[r²SCAN] Ca₂Ta₂C₃ [C2/m]: crystallographic density Dx = 7.44 g/cc, cohesive energy (E_coh) = 6.44 eV per atom, DOS at EF = 0.338 per eV per atom